First-principles data

| formula | functional | remark | result |
|---|---|---|---|
| film of Cu2ZnSnS4(100) on ZnO(11-20) | r2SCAN+rVV10 | - | work of interfacial separation 0.702 J m⁻²; d_min (film–substrate) 1.74 Å; interface dipole (ID) 0.363 eV |
| Nb on BP(110) | r2SCAN with HSE06 band edges | this method failed a lab check: a barrier's change between two contacts on one III–V crystal; this method failed a lab check: a barrier's change between two nitrides or other such compounds on Si or Ge | n-SBH 1.00 eV; p-SBH 0.945 eV |
| film of BeO(11-20) on Sb2Te2Se(0001) | r2SCAN+rVV10 | - | work of interfacial separation 0.257 J m⁻²; d_min (film–substrate) 3.29 Å; interface dipole (ID) -0.153 eV |
| MgTe(10-10)/CaF2(111) heterostructure | r2SCAN+rVV10 with HSE06 band edges | - | band offset VBM(MgTe) − VBM(CaF2) 4.70 eV; band offset CBM(MgTe) − CBM(CaF2) -1.68 eV |